Calculated properties

We ran TM on W3Nb3Pt2 (Pmm2, orthorhombic) and found that its calculated energy band gap is 0.00 eV. We ran PBEsol on Fe2Co3Ga (P-3m1, trigonal) (under biaxial strain of +1% in the (0001) plane) and found that its density of states within about 0.4 eV of the Fermi energy is 0.633 states/eV per atom, its spin polarisation of the electronic states near the Fermi level is -39.46 %, its highest spin moment of any atom is 2.770 μB and its avg. in-plane stress (+ = tension) is 4.411 GPa. When Ag2PbSiO4 (I-4) (at 4 GPa) is calculated with HSE06, the cell length a is 6.096 Å, the unit-cell parameter c is 6.023 Å, the density is 7.641 g/cm^3, the average nearest-neighbor distance is 1.922 Å, the shortest bond length from Pb to its first coordination sphere is 2.425 Å and the d_max from Pb to its first coordination shell is 2.425 Å. When PtNi2Ge4 (R-3m) (-2.4% biaxial strain in the (0001) plane) is calculated with r2SCAN, the atomic volume is 14.8 Å3/atom. We ran r2SCAN on Cr3W3Ge2 (R32, rhombohedral) and found that its calculated energy band gap is 0.00 eV. When Nb2NiAl3 (P63/mmc, hexagonal) (under biaxial strain of -2.4% in the (10-10) plane) is calculated with MACE-MPA-0 (machine-learned potential), the ΔE vs. the undeformed cell is 19.70 meV per atom and the avg. in-plane stress (+ = tension) is -9.184 GPa. We ran PBEsol on LaIr2Ga2 (P4/nmm, tetragonal) (remark: without LO-TO splitting) and found that its highest-frequency Γ mode without LO–TO splitting is 250 1/cm. When Ba3Mn2FeO9 (P3m1, trigonal) (under biaxial strain of -0.75% in the (0001) plane) is calculated with MACE-MPA-0 (machine-learned potential) (remark: doubtful), the ΔE vs. the undeformed cell is 1.218 meV per atom and the avg. in-plane stress (+ = tension) is -2.030 GPa. We ran HSE06 on AuAg5 (C2/m) (at 16 GPa) and found that its density of states within about 0.2 eV of the Fermi energy is 0.207 states/eV per atom. When SnS2 (R-3m) (at 1 GPa) is calculated with r²SCAN+D3(BJ), the cell length a is 3.645 Å, the unit-cell parameter c is 52.18 Å, the density is 4.550 g/cm^3, the average nearest-neighbor distance is 2.562 Å, the shortest bond length from S to its first coordination sphere is 2.562 Å and the d_max from S to its first coordination shell is 2.563 Å. Experimentally, SnS2 (hexagonal, P-3m1) at ambient pressure has a density of 4.5 g/cm³. Experimentally, SnS2 (rhombohedral R-3m) at ambient pressure has a = 3.64, c = 53 Å. We ran optB88-vdW+U on LaPt2Zn2 (P4/mmm) and found that its atomic volume is 20.0 Å3/atom. We ran r2SCAN on V5Mo3 (P4/mmm, tetragonal) and found that its cell length a is 3.049 Å, its unit-cell parameter c is 12.12 Å, its density is 7.998 g/cm^3, its average nearest-neighbor distance is 2.628 Å, its shortest bond length from Mo to its first coordination sphere is 2.621 Å and its d_max from Mo to its first coordination shell is 2.650 Å. When Cs6H4ClF (C2/m, monoclinic) is calculated with HSE06, the avg. NN distance at the Cs site (6 neighbors) is 3.239 Å. We ran r2SCAN on Au (Fm-3m) (+1.2% uniaxial strain along [110]) (remark: doubtful: the k-mesh, or the interpolation on it, may be too coarse) and found that its average nearest-neighbor distance is 2.909 Å, its shortest bond length from Au to its first coordination sphere is 2.909 Å and its average lateral strain is -0.670 %. We ran optB88-vdW on CsRbNaYCl6 (F-43m, cubic) and found that its E_f is -2.44 eV/atom. When VMoB2 (Cm) is calculated with PET-OMat-S (machine-learned potential), the shear sound speed (polycrystalline) is 5.271 km s⁻¹ and the Debye temperature derived from elastic moduli is 811.6 K. We ran HSE06+D3 on C6H18SSi2 (C2/c) and found that its shortest bond length from H to its first coordination sphere is 1.090 Å and its d_max from H to its first coordination shell is 1.093 Å. We ran r2SCAN on In5P4Sb (I-4m2) (-1.5% uniaxial strain along [001]) and found that its ΔE vs. the undeformed cell is 1.053 meV per atom and its uniaxial stress σ (positive in tension) is -0.796 GPa. When CoAl6Ge2 (P-6, hexagonal) ([11-20] axis strained uniaxially by -1.5%) is calculated with r2SCAN, the density of states within about 0.2 eV of the Fermi energy is 0.284 states/eV per atom, the ΔE vs. the undeformed cell is 0.971 meV per atom and the uniaxial stress σ (positive in tension) is -1.348 GPa. We ran WC on orthorhombic calcium zirconate (Pnma, orthorhombic) and found that its calculated energy band gap is 4.01 eV. When Fe5WSi4 (P4/mmm) is calculated with r2SCAN, the C33 is 505.7 GPa, the C44 is 155.9 GPa, the ν_H is 0.268, the speed of sound (longitudinal, polycrystalline) is 7.467 km s⁻¹, the shear sound speed (polycrystalline) is 4.203 km s⁻¹ and the Debye temperature derived from elastic moduli is 632.5 K. When C4H8CuN2O4 (P21/c, monoclinic) (under an applied pressure of 4 GPa) is calculated with MN15, the calculated energy band gap is 5.42 eV. When NiAu8 (I4/mmm, tetragonal) ([100] axis strained uniaxially by -1%) is calculated with PET-OMat-S (machine-learned potential), the atomic volume is 17.2 Å3/atom. When In2F3 (C2/m) is calculated with G0W0+BSE, the median energy of optical transitions is 5.166 eV.